Simulation summary

Task: estimate the r²SCAN+rVV10 result for a free-standing (112) film of 8 cation layers cut from tetragonal (P42/nmc) HfO2 (indexed on a 3.6 × 3.6 × 5.2 Å cell, with 2 × (O replaced by 2 F) on each face per 36 Å² cell) (remark: not checked against measurements; it may have no barrier to the lower form; only metastable).
Answer: layer-averaged cation Bader charge (cation layer 7, numbered from the side with the higher vacuum level) 2.68 e and layer-averaged cation Bader charge (cation layer 8, numbered from the side with the higher vacuum level) 2.70 e

Q: What does r²SCAN+rVV10 give for a free-standing Hf₀.₅Zr₀.₅O₂ slab (parent phase: polar orthorhombic Pca21, orientation: (101), cation layers: 8) (polarization along the c axis, alternating Hf/Zr layers, coverage of 2 H₂O per 37 Å² on each surface) (remark: not checked against measurements; it may have no barrier to the lower form; only metastable)?
A: The ⟨q_Bader⟩ of cations in cation layer 7 (numbered from the surface that P points to) is 2.69 e and the ⟨q_Bader⟩ of cations in cation layer 8 (numbered from the surface that P points to) is 2.67 e.

Q: What does r²SCAN+rVV10 give for a free-standing (101) film of 8 cation layers cut from polar orthorhombic (Pca21) ZrO2 (polar axis c, at +3% biaxial strain, with 1 × (OH⁻ added on the positive face and H⁺ added on the negative face) per 39 Å² cell) (remark: not checked against measurements)?
A: The ⟨q_Bader⟩ of cations in cation layer 7 (numbered from the surface that P points to) is 2.68 e and the ⟨q_Bader⟩ of cations in cation layer 8 (numbered from the surface that P points to) is 2.60 e.